{"formula": "amorphous AlSiO (atomic ratio Al:Si:O = 25:12.5:62.5)", "case": "carbon interstitial, site-averaged, EF at VBM, referenced to graphite", "xc": "r2SCAN", "remark": "the same calculation in HSE06 failed its lab check; a learned potential made the glass", "E_form for charge state +2 [eV]": 0.22, "E_form for charge state +1 [eV]": 2.48, "E_form for charge state 0 [eV]": 4.20, "E_form for charge state -1 [eV]": 7.17, "E_form for charge state -2 [eV]": 10.84}